First-principles data

r²SCAN+rVV10 run on LaGeTe3 [P21/c] finished: E_f = -0.97 eV per atom
r²SCAN+rVV10 run on K2CsBP2 [C2/c] finished: computed smallest direct gap = 2.41 eV
r2SCAN run on Zr3C2N [C2/c] finished: E_f = -1.37 eV per atom
r2SCAN run on Ca6Au5Ge (calcium gold germanide) [Cmmm] finished: bulk modulus = 55 GPa
r²SCAN+U run on NiMn3Cl8 (nickel manganese chloride) [C222] finished: hole effective mass along c = 1.9 m_e, hole effective mass along [100] = 5.8 m_e, b-axis hole effective mass = 22 m_e
r2SCAN run on Ba4Sr4Cu7CoO24 [Cm] finished: O 2p orbital occupancy per atom = 5.0, occupied O 2p band center relative to the Fermi level = -2.10 eV
r2SCAN run on La3Cu7Si4 (lanthanum copper silicide) [C2/m] finished: Im ε_inter at ħω = 0.5 eV = 56, Im ε_inter at ħω = 0.75 eV = 36, Im ε_inter at ħω = 1 eV = 26, Im ε_inter at ħω = 1.25 eV = 28, Im ε_inter at ħω = 1.5 eV = 26, Im ε_inter at ħω = 2 eV = 18
r²SCAN+rVV10 run on C7H12Ag3N3O6S [P-1] finished: modulus of elasticity in shear = 9.8 GPa, Young's modulus (Y) = 26.9 GPa, Poisson's ratio = 0.37, ρ = 3.13 g/cm^3, B = 28.7 GPa, universal anisotropic index = 6.5
r2SCAN run on Ca2AgUS5 (calcium silver uranium sulfide) [Cmc21] finished: electron effective mass mn* (density of states) = 9.1 m_e, effective DOS Nc (T = 300 K) = 6.9e+20 per cm³, energy difference from the first conduction band to the next with the same spin = 0.00 eV, mh = 3.5 m_e, hole DOS effective mass = 5.6 m_e, effective DOS Nv (T = 300 K) = 3.3e+20 per cm³
r2SCAN run on intermetallic LaAg4ZnAl2 [R-3m] finished: DOS at EF = 0.42 per eV per atom
HSE06 run on ZnPr2GeO6 [R-3] (remark: 4f levels left out) finished: computed smallest direct gap = 5.34 eV
r²SCAN+rVV10 shifted to the HSE06 gap run on C15H17N3O [P-1] finished: static refractive index n(0) = 1.81, clamped-ion dielectric permittivity ε(∞) = 3.28, refractive index at 589 nm = 1.88, optical anisotropy Δn in the long-wavelength limit = 0.340, birefringence at 589 nm = 0.406, Abbe's number = 16
r2SCAN run on Y3Fe7Al2 [R-3m] finished: μ_Al = -0.15 μB
r2SCAN run on intermetallic ScNi2Al5 [Immm] finished: real relative permittivity (n² − k²) at 633 nm = -1.4, imaginary part of the relative permittivity at 633 nm = 32
r²SCAN+rVV10 run on Zn2In2S5 [R3m] finished: Zn 3d orbital occupancy per atom = 10, barycentre of the filled part of the Zn 3d band referenced to the valence band edge Ev = -6.85 eV, In 5s orbital occupancy per atom = 0.9, barycentre of the filled part of the In 5s band referenced to the valence band edge Ev = -7.47 eV, In 5p orbital occupancy per atom = 1.5, S 3p orbital occupancy per atom = 4.9
GW (G₀W₀@r²SCAN) run on wadsleyite (Mg2SiO4) finished: computed smallest direct gap = 8.37 eV, QP renormalization factor Z_VBM = 0.81, quasiparticle weight at the conduction band minimum = 0.86; vs measured: Mg2SiO4 (forsterite, Pnma): band gap 7.8 eV
r2SCAN run on intermetallic NbV3Pd12 [P4/mmm] finished: cell volume per atom = 14.8 A^3/atom
r²SCAN+U+rVV10 run on CsCoRuCl6 [C2] finished: electron effective mass mn* (density of states) = 11 m_e, effective DOS Nc (T = 300 K) = 9.2e+20 per cm³, energy difference from the first conduction band to the next with the same spin = 1.28 eV, mh = 12 m_e, hole DOS effective mass = 8.7 m_e, effective DOS Nv (T = 300 K) = 6.5e+20 per cm³
r²SCAN+rVV10 run on Fr5NaBr6 (francium sodium bromide) [C2/m] finished: E_f = -1.88 eV per atom
r2SCAN run on PrCoGe (praseodymium cobalt germanide) [P4/nmm] finished: Pr 5d orbital occupancy per atom = 2.3, occupied Pr 5d band center relative to the Fermi level = -2.05 eV, Co 3d orbital occupancy per atom = 7.8, occupied Co 3d band center relative to the Fermi level = -2.09 eV, Ge 4s orbital occupancy per atom = 1.4, occupied Ge 4s band center relative to the Fermi level = -8.84 eV
r2SCAN run on intermetallic MgAu2In [P2/m] finished: unscreened Drude plasma energy = 7.77 eV, minimum principal-axis bare plasma energy ħω_p,min = 7.21 eV, energy of the lowest-lying plasmon = 9.71 eV, negative of the ratio of the real to the imaginary part of the permittivity at 633 nm = 1.4, solar absorptivity of the opaque material = 18 %, luminous transmittance of a 10 nm thick film = 18 %
r2SCAN run on SrPdCuGe2 [I-4m2] finished: bulk modulus = 84 GPa
r²SCAN+rVV10 run on K8Bi2Se (potassium bismuth selenide) [Immm] finished: electron effective mass mn* (density of states) = 0.15 m_e, effective DOS Nc (T = 300 K) = 1.5e+18 per cm³, splitting between the lowest and second-lowest conduction bands = 1.33 eV, mh = 2.1 m_e, hole DOS effective mass = 3.5 m_e, effective DOS Nv (T = 300 K) = 1.6e+20 per cm³
HSE06 run on AlRhIrO6 (aluminum rhodium iridium oxide) [P-31c] finished: largest sphere-integrated Ir moment magnitude = 0.81 μB, largest sphere-integrated Rh moment magnitude = 0.34 μB, largest sphere-integrated O moment magnitude = 0.23 μB